Si: the Si(001) surface with 1 N and 1 H added, and 3 Si removed, structure da9979 by PBEsol => total energy change from the initial state -0.55 eV